Calculated properties

| Crystal | Space group | System | Method | Remark | Result |
|---|---|---|---|---|---|
| zinc-blende BP | F-43m | interstitial Fe | r2SCAN with HSE06 band edges | a lower state may be missing | most positive thermodynamically stable charge state 1 e; lower limit of the stable charge states 0.00 e |
| one Mg atom on free-standing monolayer 1T-SnS2 with two S vacancies, one in each face and as close as they can be | - | where it lands, in a periodic sheet of 46 atoms | r2SCAN+rVV10 | - | E$_{HOMO}$ vs. vacuum level on the side with the atom -5.74 eV; energy of the lowest unoccupied state referenced to the atom-side vacuum level -4.65 eV |